When a Ge atom occupying an Al lattice site (site 2 of 2) in rhombohedral Al2B3N5 (R3m, no. 160) (substituted fraction x = 1/8) is calculated with HSE06+D3(BJ), the theoretical widest band gap in the vicinity of the Fermi level is 3.568 eV and the theoretical electronic gap between occupied and empty levels is 0.000 eV.
We ran r2SCAN+rVV10 on a sheet of 2H-WTe2 (P63/mmc) (3 layers) and found that its electron affinity is 3.8 eV.
We ran rigid-ion Morse (force field) on monoclinic O6Si2Sn (C2, no. 5) (remark: doubtful: it relaxed to a cell whose proportions differ from the given one's by over 8%) and found that its atomic volume is 15 Å^3/atom.
When tetragonal CrNbP2W2 (P4mm, no. 99) is calculated with PET-OMat-S (machine-learned potential), the heat of formation is -0.3 eV/atom.
We ran revPBE+D3(BJ) on trigonal ordered CuIn0.5Ga0.5O2 (P-3m1, no. 164) (remark: doubtful) and found that its hole effective mass (harmonic mean over directions) is 2.797 mₑ.
We ran WC on rock salt CNb (Fm-3m, no. 225) and found that its theoretical bandgap energy is 0.0 eV. In the lab, it shows a band gap of 0 eV (NaCl type, a metal, no gap).
We ran HSE06 hybrid DFT on orthorhombic IrSSb(1 0 0) (Pmn2_1, no. 31) (film 7.7 angstroms in thickness) (remark: doubtful: the step to a band edge, which was taken from another method's bands, may not hold here) and found that its ionization potential (IP) is 5.2 eV.
When neutral C on the Si site (site 3 of 5) in trigonal C6Si5Sn (P3m1, no. 156) (calculated in a cell of 48 atoms) is calculated with PBE+D3, the theoretical widest band gap in the vicinity of the Fermi level is 0.798 eV and the theoretical electronic gap between occupied and empty levels is 0.798 eV.
When hexagonal NZr(10-10) (P6_3/mmc, no. 194) (film 5.5 angstroms in thickness) is calculated with DFT (PBE), the electronic density of states near the Fermi level (within about 0.2 eV) is 0.412 states/eV per atom.
When a neutral W monovacancy (next to 6 S) in trigonal S4Se4TaW3 (P3m1, no. 156) (36-site supercell, all Δμ = 0 relative to the elemental phases) is calculated with PBE+D3(BJ), the formation energy is 5.6 eV.
We ran DFT (PBE) on Na3SbO4 (P2/c) (remark: doubtful: it includes the strain energy of another functional's geometry) and found that its heat of formation is -1.5 eV/atom. As measured, Na3SbO4 (phase not stated) has a formation enthalpy of -352 kcal/mol (298 K).
When orthorhombic InSe (Pnnm, no. 58) is calculated with DFT (PBE), the atomic volume is 29 Å^3/atom.